First-principles data

With PBE, we obtain for trigonal MoCrCN (No. 156) (remark: doubtful) a formation energy of -0.2 eV per atom.
With PBE, we obtain for ZrTi4N5 (I4/m) a formation energy of -1.7 eV per atom.
With rVV10, we obtain for a 2D sheet of 2H-TaS2 (1-layer) a formation energy of -1.1 eV per atom.
With PBE+D3(BJ), we obtain for a 2D sheet of monoclinic MoWTaS6 (No. 8) (1-layer) a formation energy of -0.9 eV per atom.
With LDA, we obtain for monoclinic In3PAsSb (No. 8) (remark: doubtful: it includes the strain energy of another functional's geometry) a formation energy of -0.2 eV per atom.
With LDA, we obtain for monoclinic MnP2SnS6 (No. 5) (remark: doubtful: it includes the strain energy of another functional's geometry) a formation energy of -0.4 eV per atom.
With SevenNet-l3i5 (machine-learned potential), we obtain for trigonal Fe4Cr3TiS8 (No. 164) (remark: not the ground state; doubtful: it relaxed to a cell whose proportions differ from the given one's by over 8%) a formation energy of -0.5 eV per atom.
Calculations on ilmenite-type MgGeO3 with PBE yield a formation energy of -2.1 eV per atom. In the lab, MgGeO3 (phase not stated) shows a formation enthalpy of -1208.3 kJ/mol (298 K).